Calculated properties

Crystal & Case & Method & r(F–Al) for the newly formed bond, product [angstrom] & r(Nb–O) for the newly formed bond, product [angstrom] \\
\hline
clean α-Al$_2$O$_3$(0001) surface & ligand transfer O* + NbF5 → O-NbF4* + F*, which hands F to a top Al atom (originally bonded to 3 O), simulation cell with a 1.37 nm² cross-section parallel to the surface & r²SCAN+rVV10 & 1.65 & 1.88 \\